DFT results

MgSc2WN4 in P63/mmc
functional: r²SCAN
magnetic moment: 0.00 μB per atom

CrTiVO$_6$ in #7
functional: r2SCAN+U
magnetic moment: 0.00 μB per atom

CO$_2$-III in #64
functional: HSE06+D3
formation energy: -1.34 eV atom⁻¹

B19 MoRh in Pmma
functional: r²SCAN
calculated energy band gap: 0.00 eV
experimental value: MoRh (phase not stated): band gap 0 eV (a metal, no gap)

ordered KGa$_{0.5}$Al$_{0.5}$Sn$_2$ in #9
functional: HSE06
calculated energy band gap: 0.74 eV

InGa25N4 in R-3m
functional: r²SCAN
rigidity modulus: 39 GPa
Young's modulus of elasticity: 100 GPa

Na$_3$BaCa$_3$ in #187
functional: r²SCAN
volume per atom: 43.5 Å3/atom

LaBiTh$_2$O$_4$ in #129
functional: r2SCAN, harmonic
frequency of the lowest-lying optic mode at the Brillouin-zone centre (r²SCAN, imaginary taken as negative): 31 1/cm
max. phonon frequency at q = 0 (r2SCAN, without NAC): 575 1/cm
lowest cell-doubling phonon frequency (r2SCAN, negative if imaginary): 14 1/cm
r2SCAN most negative phonon frequency (0 if no imaginary modes): 0 1/cm
upper limit of the r2SCAN phonon spectrum: 575 1/cm
average phonon frequency ⟨ω⟩ calculated with r2SCAN: 238 1/cm

LiHf$_3$N$_4$ in #221, spin-orbit: if heavy
functional: the bands' velocities (r2SCAN, with PBEsol's spin-orbit correction)
plasma frequency ω$_p$ (r²SCAN, with any spin-orbit correction): 5.36 eV

CaGe$_5$(P$_2$Se$_6$)$_3$ in #1
functional: HSE06, on the structure from r2SCAN+rVV10
optical dielectric constant ε$_∞$ calculated with HSE06: 7.79

NbV$_3$O$_8$ in #8
functional: r2SCAN+U
maximum local magnetic moment: 1.38 Bohr magnetons
spontaneous magnetization: 0.00 T
energy gain of the FM state over the most stable alternative spin configuration: -2 meV per magnetic atom

FeCrW$_2$N$_4$ in #11, gap: HSE06, wavelength: 248, period: 100, width: 30, height: 150
functional: Meep, on r2SCAN
wire-grid extinction ratio (ER) at λ = 248 nm: 47.8 dB
transmission of the wire grid at 248 nm: 40 %

TaW2B in Cmcm
functional: PBEsol
density: 17.32 g/cm³
decomposition energy ΔE$_d$ (compound minus competing phases): 15 meV atom⁻¹
density of states at the Fermi level: 0.28 per eV per atom

Ba$_2$OSe in #59
functional: r2SCAN+rVV10
incompressibility: 47 GPa

Zn3Si2As6H4 in I212121
functional: r2SCANh
calculated energy band gap: 2.24 eV

Cu2O in Pn-3m
functional: r²SCAN
rigidity modulus: 8 GPa
Young's modulus of elasticity: 22 GPa
experimental value: shear modulus 10.35 GPa (Cu2O type, Hill average from single-crystal elastic constants, ultrasonic pulse), Young's modulus 30.12 GPa (cuprite, 293 K)